monoclinic GeSn2N4 (P21/m, #11), -1% uniaxial strain along [001] by HSE06@PBE => calculated energy gap 1.85 eV
θ-Al2O3 (C2/m, #12) by HSE06 hybrid DFT => calculated energy gap 6.49 eV; vs experiment: band gap = 7.4 eV (θ)
orthorhombic HfWTi2O8 (C222, #21), +2% biaxial strain in the (001) plane by revPBE => calculated energy gap 0.00 eV
YGa2AlN4 (P2/m) by r2SCAN+rVV10 => calculated energy gap 1.43 eV